First-principles data

At the TASK level, Hf on Si's site near the interface of monoclinic HfO2(001) on amorphous SiO2 (interface 2, depth 0.9 Å into a-SiO2, 4 oxygen neighbors) (remark: one site in one model; the same calculation in HSE06 missed its lab check) shows a Fermi level above the monoclinic HfO2 VBM at which charge states 0 and -1 have equal formation energy of 5.29 eV.